{"compound": "tetragonal Pt2Si", "space_group": "I4/mmm, #139", "system": "[100] tensile deformation with full transverse and shear relaxation", "method": "DFT-r2SCAN", "bond distance r_Pt–Si (bond with the largest elongation, ε_tensile = 9.4%) [Å]": 2.589, "bond distance r_Pt–Si (bond with the largest elongation, ε_tensile = 9.7%) [Å]": 2.590}
{"compound": "amorphous In-Zn mixed oxide with a molar In-to-Zn ratio of 1:2", "system": "Zn atom (bonded to 4 O; 2.50 Å from the defect) at interstitial H (charge -1; as a hydroxyl; nearest metals Zn at 2.5 Å, Zn at 2.6 Å, Zn at 2.7 Å, Zn at 2.8 Å and Zn at 2.9 Å)", "method": "LAK on r²SCAN geometries", "remark": "such values missed their lab check; a learned potential made the glass; it may ionize in a larger cell; metals trap two of the electrons, and in HSE06 such forms are almost never as stable as charge +1; includes a lasting rearrangement of the glass", "electric quadrupole interaction constant C_Q(⁶⁷Zn) [MHz]": 26.0}
{"compound": "Mg-doped wurtzite AlN with 12.5% cation substitution and compensating N vacancies on 4.17% of N sites", "system": "stress-free, single Al42Mg6N46 special quasirandom structure, collective polarization reversal through the hexagonal-BN-like intermediate", "method": "r²SCAN+rVV10", "volume per cation at the transition state [Å³]": 20.28, "axial ratio c/a at the transition state": 1.314, "calculated E_gap (at the transition state) [eV]": 0.37}
{"compound": "glassy SrTiO3", "system": "reaction Sr-O + H2 → Sr-H + H-O of one molecule with one Sr-O bond, representative Sr–O bond of 2.36 Å, attacked Sr 8-coordinated by O, leaving O bonded to 1 Ti and 3 Sr at 102°, 110° and 118° to the bond, transition state", "method": "r²SCAN+rVV10", "remark": "a learned potential made the glass; other bonds change too; reducing the cations instead may be far more favourable; the attacked bond doesn't fully break", "attacked-Sr Bader charge [e]": 1.58, "Bader charge on the leaving O atom [e]": -1.34, "Bader effective charge of the attacking H atom from the molecule [e]": -0.69, "Bader charge q(H) of the transferred atom [e]": 0.59}
{"compound": "hydroxylated monoclinic ZrO2(-111) surface (4.5 bridging OH/nm²)", "system": "C atom (bonded to O, and to Zr of the surface) of intact adsorbed CO, surface concentration Γ = 0.75 nm⁻²", "method": "r²SCAN ΔSCF on r²SCAN+rVV10 geometries", "remark": "its lab check passed, but had no case like this; less sure, as electrons probably drifted into a level that the hole pulls down", "C 1s core-level binding energy (CLBE, from the surface's pre-adsorption vacuum level, aligned to one measured peak) [eV]": 293.19}
{"compound": "zinc blende SiGe", "space_group": "F-43m, #216", "system": "Mn dopant on a Si site, an ordered alloy, charge -2, spin 5/2, about Td symmetry, nucleus: Si with 4 Ge at 2.39 to 2.40 Å, 7.88 Å from the atom with the most spin, mean of 12 alike", "method": "DD-PBE0 on HSE06 geometries", "atomic spin population (Voronoi partitioning) [electrons]": 0.005}
{"compound": "hydroxylated m-HfO2(001) with 7.6 bridging OH/nm²", "system": "band of the bend of OH bonded to two Hf (the highest in wavenumber of 5 such; one mode per cell) at the reacting site after the step O-H* + (O)2HfCl2* → (O)3HfCl* + HCl (earlier: HfCl4 binds at O-H and loses Cl as HCl, then the grafted group loses Cl as HCl to another O-H; one surface proton had also moved), A_cell = 1.1 nm²", "method": "DFT-PBEsol", "remark": "such values missed their lab check in r2SCAN+rVV10; the product may have lower forms", "harmonic vibrational wavenumber ν̃ [cm-1]": 1177}
{"compound": "a single Mn adatom on Mo(110) under 1.5% of biaxial compression", "method": "RPBE", "remark": "not checked against measurements", "hopping barrier along the easiest diffusion direction [eV]": 0.254}
{"compound": "hydroxylated α-Al2O3(0001) slab carrying 15.3 bridging OH groups per square nanometre", "system": "reaction O-H* + (O)2SiH(NMe2)* → (O)3SiH* + HNMe2 (later ligand exchange; following O-H* + SiH(NMe2)3 → O-SiH(NMe2)2* + HNMe2 and then O-H* + O-SiH(NMe2)2* → (O)2SiH(NMe2)* + HNMe2; the grafted Si is bonded to two O of the surface), lateral cell size 1.37 nm²", "method": "r²SCAN+rVV10", "TS bond length of the new H-N bond [Å]": 1.07, "TS bond length of the new Si-O bond [Å]": 2.29, "TS bond length of the scissile O-H bond [Å]": 1.59, "TS bond length of the scissile Si-N bond [Å]": 1.88}
{"compound": "amorphous In-Ga mixed oxide with a molar In-to-Ga ratio of 3:1", "system": "O atom (bonded to 2 In and 1 Ga; to 3 In and 1 Ga without the defect; 2.52 Å from the defect) at an O vacancy with one H 3.7 Å away (charge -1; as H on metal; the missing O was bonded to 2 In and 1 Ga; the metals nearest to the vacant site are In at 2.0 Å, In at 2.0 Å, In at 3.4 Å, In at 3.4 Å and In at 3.5 Å)", "method": "DFT-r2SCAN", "remark": "such values missed their lab check; a learned potential made the glass; metals trap two of the electrons, and in HSE06 such forms are almost never as stable as charge +1", "electric quadrupole coupling constant C_Q of the O-17 nucleus [MHz]": 3.45, "η (EFG)": 0.32}
{"compound": "the transition state of the gas-phase reaction CoCp2 + SiCl(OSiH3)3 → CoCpCl + Si(OSiH3)3(cyclo[CHCHCHCHCH])", "system": "doublet path; second reactant: a molecular model of a chloride; surface modeled: silica", "method": "ωB97X-D3(BJ)", "absolute frequency of the imaginary mode [cm-1]": 73, "q_Hirshfeld (first reactant fragment) [e]": 0.52, "α minus β electron population on the first reactant's atoms": 0.96}
{"compound": "unmodified nickel (111)", "system": "ordered monolayer of the amine C4H11N (R-NH2 → RNH2*, R = butyl), coverage 4.81 molecules nm⁻², 1 per surface cell", "method": "r²SCAN+rVV10 on rev-vdW-DF2 geometries", "remark": "not checked against measurements", "reaction energy per molecule relative to the uncoated surface and gas-phase molecules (negative = favorable) [eV]": -1.17, "work function of the bare surface [eV]": 5.02}